compound & system & functional & remark & isotropic ¹³C hyperfine coupling constant [MHz] & dipolar ¹³C hyperfine coupling constant T (A∥ = a$_{iso}$ + 2T) [MHz] \\
\hline
4H-SiC & mercury at the silicon position (Hg$_\text{Si}$), 4H polytype, charge 0, spin 1, on the hexagonal site of Si, about Cs symmetry, nucleus: C with 3 Si at 1.84 to 1.86 Å and 1 Hg at 2.19 Å, 3.54 Å from the atom with the most spin, mean of 2 alike & r²SCAN on HSE06 geometries & in a test radical the isotropic part was over 25% off the all-electron value & 27.9 & 16.9 \\